According to HSE06 hybrid DFT, RuPtO4 (space group Cmmm) (at 2 GPa) (remark: doubtful: the run may have ended in a false, metastable or unconverged electronic or spin state) has a mean density of states in a window of roughly ±0.2 eV centred on E_F of 0.213 states/eV per atom.

At the r2SCAN+rVV10 level, PbGe3Si (space group Imm2, orthorhombic) shows a mean density of states in a window of roughly ±0.2 eV centred on E_F of 0.059 states/eV per atom.

At the optB86b-vdW level, Ag3CuAl6 (space group P-3m1, trigonal) shows a mean density of states in a window of roughly ±0.2 eV centred on E_F of 0.262 states/eV per atom.

According to DFT-LDA, RbCO3 (space group R-3c) (on the lattice of CsCO3) (remark: doubtful: the average over energy may be far from the value at the Fermi level itself, and can even change the other way) has a mean density of states in a window of roughly ±0.2 eV centred on E_F of 1.114 states/eV per atom.

At the SCAN level, MgNiCuZn (space group F-43m, cubic) (at 5 GPa) shows a mean density of states in a window of roughly ±0.2 eV centred on E_F of 0.395 states/eV per atom and an average Fermi velocity of 8.098 10⁵ m/s.

At the GGA-PBEsol level, Ti2V2CN3 (space group Imm2, orthorhombic) shows a mean density of states in a window of roughly ±0.2 eV centred on E_F of 0.564 states/eV per atom, an arithmetic mean of the Voigt and Reuss shear moduli of 196.0 GPa, a VRH Young's modulus of 485.5 GPa, a ν (Hill average) of 0.239, a longitudinal acoustic velocity (polycrystalline average) of 9.905 km/s and a S-wave velocity of the polycrystalline material of 5.802 km/s.

According to SOGGA, LaAgMgAl4 (space group P4/mmm, tetragonal) (on the lattice of LaAgMgIn4) has a mean density of states in a window of roughly ±0.2 eV centred on E_F of 0.467 states/eV per atom.

According to MGGAC, TiPtNiZn (space group I-4m2) (-2.25% uniaxial strain along [100], other dimensions held) (remark: doubtful: the average over energy may be far from the value at the Fermi level itself, and can even change the other way) has a mean density of states in a window of roughly ±0.2 eV centred on E_F of 0.486 states/eV per atom.